monoclinic Ga4AlP2Bi3 [Cm] by r²SCAN => atomic volume 26.7 Å3/atom
MoWFe6Si4 [I4/mmm] by r²SCAN => atomic volume 11.0 Å3/atom
tetragonal Al3PAs2 [I-4m2], +2% (001) biaxial strain by GFN1-xTB (tight binding) => atomic volume 21.9 Å3/atom
tetragonal Cs2CuAuBr6 [I4/mmm] by MACE-MPA-0 (machine-learned potential) => atomic volume 35.8 Å3/atom
tetragonal LiY2AuO2Te2 [P-4m2], uniaxial strain ε = +2.4% along [100] by SCAN => atomic volume 19.7 Å3/atom
monoclinic CsI2 [C2/m], -2% (100) biaxial strain by PBEsol => atomic volume 50.6 Å3/atom
rhombohedral NaLuO2 [R3m] by vdW-DF2 => atomic volume 14.5 Å3/atom
tetragonal La2Rh4NiPtB2 [I4/mmm] by WC => atomic volume 15.2 Å3/atom